| crystal | symmetry | case | measured | functional | remark | result |
|---|---|---|---|---|---|---|
| BiSbSe2Te | R3m, #160 | two-dimensional crystal, 1L nanosheet | - | rVV10 | - | electron affinity χ 5.0 eV |
| bcc Au | - | (110) face, 11.7 Å thick layer | Au (Fm-3m): mean surface energy = 1.41 J/m² (near melting point) | DFT-PBEsol | doubtful: it includes the strain energy of another functional's geometry | surface formation energy 1.1 J/m2 |
| matlockite-type BaFI | P4/nmm, #129 | (100) face, 6.9 Å thick layer | - | DFT-PBEsol | - | calculated band gap 3.3 eV |
| Ga4Al2P5Sb | P1, #1 | neutral vacant Ga site (Va_Ga) (site 2 of 4), 24-atom supercell, elemental reference states | - | DFT-PBE | doubtful: it includes the strain energy of another functional's geometry | defect formation enthalpy ΔHf 3.4 eV |
| Sn2STe3 | P2/m, #10 | - | - | PET-OMAD-S (machine-learned potential) | doubtful: it includes the strain energy of another functional's geometry | formation energy -0.2 eV atom⁻¹ |
| Rh3IrO8 | C2/m | Al substituting for Rh (site 1 of 2), 1 in 6 | - | DFT-PBE | - | electronic DOS in a window of about ±0.4 eV centered on the Fermi energy 0.518 states/eV per atom |
| Co3RhAg2Cu2 intermetallic | P1, #1 | - | - | DFT (LDA) | - | total magnetic moment per atom 0.7 μB/atom |
| Cd2PCl | R3m, #160 | (11-20) face, 6.5 Å thick layer | - | DFT-r2SCAN | - | surface formation energy 0.3 J/m2 |